{"formula": "Hf2ZrSiO8", "sg": "I-4m2", "xc": "PBE", "me* [m_e]": 0.61}
{"formula": "TaVO5", "sg": "P21/m", "case": "under 1.5 GPa", "xc": "r2SCAN", "remark": "doubtful", "me* [m_e]": 3.03}
{"formula": "Na2SrSnO4", "sg": "P-6m2", "case": "+0.8% [0001] uniaxial strain", "xc": "GLLB-SC", "me* [m_e]": 0.65}
{"formula": "SnGeSi6O16", "sg": "C2", "case": "+2% biaxial strain in the (010) plane, other dimensions held", "xc": "PBE", "me* [m_e]": 0.82}
{"formula": "ScInTe3", "sg": "P3m1", "xc": "r2SCAN+D3(BJ)", "me* [m_e]": 0.47}
{"formula": "LiC", "sg": "Immm", "xc": "PBE", "me* [m_e]": 0.60}
{"formula": "anti-Ruddlesden-Popper Sr4Sb2O", "sg": "I4/mmm", "xc": "PBEsol", "me* [m_e]": 0.21}
{"formula": "cubic BAs", "sg": "F-43m", "xc": "LDA", "me* [m_e]": 0.29}